Computed values

Within r2SCAN meta-GGA, Mg3Pd3In in R-3m is found to have an a-axis lattice constant of 8.956 angstrom and a lattice parameter c of 5.488 angstrom.
A C-for-N substitution (C_N) (site 3 of 3) in Hf3ZrN3 in R3m (1/12 substitution) was studied in r2SCAN meta-GGA, where its a-axis lattice constant equals 3.212 angstrom, its lattice parameter c equals 31.67 angstrom, its mean distance between the dopant and its 6 nearest neighbours equals 2.291 angstrom and its relative change in mean atomic volume equals 0.552 %.
Within r2SCAN meta-GGA, CaY3 in P63/mmc is found to have an a-axis lattice constant of 7.428 angstrom, a lattice parameter c of 5.850 angstrom, a crystal density of 3.645 g cm⁻³, a mean NN distance of 3.616 angstrom and a shortest interatomic distance d_min of 3.606 angstrom.
A Cl-for-S substitution (Cl_S) in Cu3VS3Se in R3m (1/12 substitution) was studied in r2SCAN meta-GGA, where its a-axis lattice constant equals 7.771 angstrom, its lattice parameter c equals 9.291 angstrom, its mean distance between the dopant and its 4 nearest neighbours equals 2.551 angstrom and its relative change in mean atomic volume equals 1.852 %.